Hf(NH)I₃* dissociation into HfI₃* and NH* on the Hf/N-terminated HfN(100) surface by optB88-vdW//rev-vdW-DF2 (remark: this method puts whole depositions too far uphill) => surface reaction energy ΔE, each adsorbate in its own cell 2.16 eV